Simulation summary

crystal  symmetry  case  functional  remark  ΔEf [eV/atom]
YLuNb2O8  C2  1 + 1 superlattice  HSE06 hybrid DFT  -  -3.35
Ni₃GaTe₂ (nickel gallium telluride)  -  two-dimensional crystal  PET-OMat-S (machine-learned potential)  doubtful: it includes the strain energy of another functional's geometry  -0.29
Y2NiRh  Pmma  1 + 1 superlattice  HSE06 hybrid DFT  -  -0.65
orthorhombic intermetallic Nb₅Cr  Cmmm  -  DFT (PBEsol)  -  0.06
Mg2La3Ga  Cmmm  -  SOGGA  doubtful: it includes the strain energy of another functional's geometry  -0.25
BaSb2  P21/m  -  r2SCAN meta-GGA  -  -0.89
BaCuAs  P63/mmc  -  vdW-DF2  doubtful: it includes the strain energy of another functional's geometry  -0.83
hexagonal ordered Hf₂OsAl₁.₅In₁.₅  P6̄m2  (1+1) SL  DFT-LDA  doubtful: it includes the strain energy of another functional's geometry  -0.25